Calculated properties

Compound  Space group  Case  Theory  Remark  Result
baddeleyite-type HfO2  -  defect pair of an O interstitial and a Ti dopant on a Hf site, charge -1, spin 1/2, about C1 symmetry, nucleus: O with 3 Hf at 2.04 to 2.15 Å, 2.53 Å from the atom with the most spin  r2SCAN on HSE06 geometries  this charge is never the stable one  ¹⁷O quadrupolar coupling constant CQ 0.78 MHz; spin density integrated over the atom's Voronoi cell 0.037 electrons
SiH3Cl(ads) → SiH2Cl(ads) + H(ads) on Si-terminated TaSi2(10-12), N(CH3)2-precovered at 3.9 nm⁻²  -  surface cell area 1.53 nm²  rev-vdW-DF2  this method missed its lab check on clean surfaces' barriers; the saddle has no imaginary mode on a rigid slab; the layer rearranges into a higher form than its reference, and a lower one may exist; it binds differently on the clean surface  ΔETS relative to the clean surface (gas-phase reference for both) 0.74 eV
CCHCO* fragmentation step giving CHC* + CO* on an Ir(100) slab  -  -  r2SCAN+rVV10//rev-vdW-DF2  the same calculation in rev-vdW-DF2 missed its lab check  activation barrier relative to the adsorbed reactant 0.19 eV
gaseous Zn2(C6H12NS2)4 (C6H12NS2 has SMILES CCN(C(=S)[S-])C(C)C)  -  from the crystal structure (P21/c, Z = 2, primitive cell)  rev-vdW-DF2  -  lowest harmonic wavenumber 10 cm^-1
Si0.75Ge0.25(001)/SiO2 interface with Si0.75Ge0.25 pseudomorphically strained to Si  -  Si dangling bond (backed by two Si and one Ge, a model of the Pb1 centre) near the interface, 1.0 Å into the Si0.75Ge0.25 from interface 1, total charge 0, reaction: Si-H + NH3 → Si-NH2 + H2  r²SCAN  one path at one site in one model; the bonds that change differ from those named; an end point may not be fully relaxed; not checked against measurements  initial-state energy EIS referenced to the isolated neutral passivated dangling bond and NH3(g) -0.20 eV; energy of the activated complex (ref. charge-neutral passivated site alone and free NH3) 1.69 eV; product-state energy referenced to the isolated neutral passivated defect and gaseous NH3 -0.03 eV
wurtzite AlN  P63mc  Be on Al's site next to a vacancy of N, charge -1, spin 1/2, about Cs symmetry, nucleus: Al with 3 N at 1.92 to 1.96 Å, 2.98 Å from the atom with the most spin, mean of 2 alike  DD-PBE0 on HSE06 geometries  the isotropic part lacks core polarization  ²⁷Al Fermi contact coupling A_iso 86.1 MHz; b(²⁷Al) = (A∥ − A_iso)/2 14.0 MHz
MgZnO2, Pmc2₁ phase, with 12.5% of Zn replaced by Ga (2.6 × 10^21 cm^-3)  -  ordered alloy, neutral dopants in a periodic supercell, undoped r2SCAN lattice parameters, without SOC  LAK on r2SCAN geometries  not checked against measurements  v_doped/v_undoped (band velocity at the Fermi surface, supercell folding corrected) 1; Fermi-surface spectral weight of the unfolded band 97 %; gallium admixture in the band at the Fermi energy 7.5 %; projection of the pristine host band onto the atom the dopant replaces, at the Fermi surface 4.0 %
aqueous conversion of H3PO4 and AlCl2(NH2)(H2O) into NH3 and P(O)(OH)2(OAlCl2(H2O))  -  undissociated species, c = 1 mol/L, pure H2O as implicit solvent only  DLPNO-CCSD(T)/CBS//B3LYP-D4 plus ωB97M-V/SMD solvation  checked against only a few measurements  Gibbs free energy of reaction at 25 °C 1.7 kJ mol⁻¹